First-principles data

compound; space group; system; functional; remark; result; measured
SrAg2GaSi; -; (100) thin film, approximately 9 Å thick, indexed in the unit cell of the ordered structure; DFT-HSE06; -; average DOS within approximately ±0.2 eV of the Fermi level 0.248 states/eV per atom; -
MgSn4Te5; R-3m; -; revTPSS; doubtful: it includes the strain energy of another functional's geometry; heat of formation -0.43 eV/atom; -
Sc3In5; Cmmm; neutral In vacancy (site 3 of 3), 32-atom cell, In-rich; DFT-PBEsol; -; defect formation energy 1.68 eV; -
(101) Cu2CoBr4 surface; I-42m; slab thickness = 4.9 Å; HISS; -; calculated bandgap 3.78 eV; -
(110) AuCu4 surface; I4/m; slab thickness = 8.3 Å; r²SCAN+SOC; -; calculated bandgap 0.00 eV; -
(001) CrRh2Te4 surface; C2/m; slab thickness = 17.8 Å; MACE-MPA-0 (machine-learned potential); -; surface energy 0.84 J/m²; -
CoPtNi2; I-4m2; (100) surface, 7.2 Å film; DFT-HSE06; doubtful: the run may have ended in a false, metastable or unconverged electronic or spin state; "average DOS within approximately ±0.2 eV of the Fermi level 0.204 states/eV per atom; spin polarisation near the Fermi level 7.21 %; largest local spin magnetic moment μ_spin 2.419 μB"; -
rhombohedral β-CuCNS; -; Ru(Cu), 1 out of 8; DFT-HSE06; -; "calculated largest gap near EF 1.960 eV; calculated HOMO-LUMO energy gap ΔEHL 1.960 eV; net spin magnetic moment per cell 3 μB; largest local spin magnetic moment μ_spin 1.764 μB"; CuCNS (β, R3m): optical gap 3.6 eV (p-type, absorption edge at 345 nm, diffuse reflectance)
Ca2NiAuN; P4/mmm; neutral Vac(N), pure-element reservoirs, 30-atom supercell; DFT-r2SCAN; -; defect formation energy 2.87 eV; -
MnFe3Ni3; R3m; Pt(Ni) (site 1 of 3), x_Pt = 16.7%; DFT-PBEsol; doubtful; "average DOS within approximately ±0.4 eV of the Fermi level 1.383 states/eV per atom; spin polarisation near the Fermi level -23.22 %; net spin magnetic moment per cell 12.24 μB; largest local spin magnetic moment μ_spin 2.498 μB"; -
La3GeN; C2/m; neutral Vac(La) (13-fold site), 30-atom simulation cell; DFT-r2SCAN; -; average DOS within approximately ±0.4 eV of the Fermi level 0.620 states/eV per atom; -
VIr2Co; P4/mmm; -; HSE12s; -; average DOS within approximately ±0.4 eV of the Fermi level 0.389 states/eV per atom; -
InGa5Se2S4; Cm; Te(Se) (site 2 of 2), 1 out of 6; r²SCAN+D3(BJ); -; "a-axis length 16.14 Å; b-axis length 3.706 Å; lattice parameter c 11.63 Å; average nearest-neighbor distance at the 3-coordinate dopant site 2.607 Å; relative change in volume per atom 1.697 %"; -
Ni3CuO; Pm-3m; Cd(Cu), 1 out of 8; DFT-r2SCAN; -; average DOS within approximately ±0.4 eV of the Fermi level 0.964 states/eV per atom; -
(001) Zr2IrP surface; P2_1/m; slab thickness = 21.2 Å; DFT-HSE06; doubtful: it includes the strain energy of another functional's geometry; surface energy 1.89 J/m²; -
(11-20) Mn4NiAuN2 surface; P-6m2; slab thickness = 4.2 Å; HSEsol; doubtful; WF 4.04 eV; -